r2SCAN (VASP, relaxed, force limit: 0.015, mesh: 3) gives the P jump along Si(0)–Si(III)–O in Si(001)/SiO2 interface model A (entry 5, d(Si–Si) = 2.33 Å, ∠Si–O–Si = 131°) an energy change in the hop of 2.71 eV. r2SCAN (CP2K, relaxed, cutoff ry: 1400, force limit: 0.015, mesh: 1) gives the (CH2)_O→Si⁴⁺→O hop of Si at the Si(001)–SiO2 interface (model A, around no. 19, θ(Si–O–Si) = 144°, 155°) an energy change in the hop of 0.690 eV. HSE gives B hopping along Si⁰-Si¹⁺-O at a thick rough Si(001)/SiO2 interface, model C (entry 45: Si-Si 2.35 Å, Si-O-Si 143°) an energy change in the hop of -1.00 eV. HSE gives Ge migration along the O–Si⁴⁺–O path in a-SiO2 containing an oxygen vacancy (around site 13, Si–O–Si angles 120° and 151°) an energy change in the hop of -0.330 eV. HSE06 (VASP, on relaxed structures, arrangements: 3) gives the oxygen jump via O-Si(IV)-O around site 32 (Si-O-Si angles of 120° and 133°) in model E of amorphous SiO2 an energy change in the hop of 0.480 eV. HSE06 (CP2K, on relaxed structures, arrangements: 3, mesh: 1, relaxer: hse06) predicts that Si migration along the O–Ir–O path (Ir replacing Si⁴⁺) at the Si(110)/SiO2 interface (model D, around site 29, Si–O–Si angles of 158° and 144°) has an energy change in the hop of -1.00 eV. HSE gives the silicon atom hopping along the O-Si⁴⁺-O linkage in model A of the amorphous SiO2 network (around site 30, Si-O-Si bond angles of 127° and 132°) an energy change in the hop of 1.36 eV. HSE predicts that silicon migration across the N–O–Si⁴⁺ bridge (no. 1, nitrogen in place of Si³⁺, Si–O–Si = 125°) in model A of the (110) silicon/SiO2 interface strained by -0.1% has an energy change in the hop of 4.14 eV and a migration barrier of 4.14 eV.